Within HISS, alpha-oxygen (+2% uniaxial strain along [010], other dimensions held) (remark: doubtful: a control may not isolate what it is meant to, or may not be quite as described) is found to have a computed band gap of 5.7 eV.